First-principles data

* MgSrZn, thin (001)-oriented layer, thickness: approx. 8 Å, indexing: ordered cell, substitution: Ba for outermost Sr: HSE06 work function 2.01 eV
* N$_{6}$Zn [C2], iron substitutional on zinc, 1 out of 4: PBEsol substitution energy 1.39 eV
* (0001) Rh$_{3}$V surface [P6$_{3}$/mmc], t$_{film}$ = 12.8 Å: OFR2 (remark: doubtful: it includes the strain energy of another functional's geometry) surface energy 2.56 J/m²
* Nb$_{5}$Te$_{4}$ [I4/m], nitrogen substitutional on tellurium, 1 out of 12: PET-OMAD-S (machine-learned potential) substitution energy -0.02 eV
* (110) Ag$_{2}$RuSc$_{3}$ surface [P4/mmm], t$_{film}$ = 4.6 Å: PBEsol surface energy 1.40 J/m²
* Ga$_{7}$P$_{3}$Sb$_{4}$ [Cm], cadmium substitutional on gallium (site 1 of 7), 1 out of 21: r2SCAN substitution energy 0.85 eV
* (001) CaO$_{3}$Ru surface [Pnma], t$_{film}$ = 5.3 Å: HSE06 (remark: doubtful) electron affinity 3.73 eV
* β-N$_{4}$Si$_{3}$, palladium substitutional on silicon, 1 out of 18: r2SCAN net spin moment of the cell 2 μB, largest spin moment on one atom 0.698 μB
* Al$_{2}$GaV$_{5}$ [I4/mmm]: r2SCAN formation energy -0.23 eV per atom
* KBiSeTe [R3m], (11-20) surface, 10.9 Å film: HISS+SOC ionization energy 4.83 eV
* AsIn$_{2}$P [Pmm2], neutral vacant phosphorus site (site 2 of 3), simulation box of 32 atoms: r²SCAN+D4 (remark: doubtful: the moment doesn't fit the electron count, so bands are partly filled on this k-mesh) net spin moment of the cell 0.778 μB, largest spin moment on one atom 0.103 μB
* Sr2Ni4MgZn5 [Cmmm]: r2SCAN transverse speed of sound in a polycrystal 2.461 km/s, elastic Debye temperature 318.5 K